DFT results

According to GGA-PBEsol, CaBaTi2O6 (space group P4mm) has a formation energy of -3.22 eV per atom.
According to MACE-MPA-0 (machine-learned potential), WB₄ (tungsten boride) (space group No. 71) (+0.75% isotropic strain within the (001) plane) has an energy relative to the unstrained cell of 1.207 meV/atom and a mean in-plane stress, positive in tension of 2.986 GPa.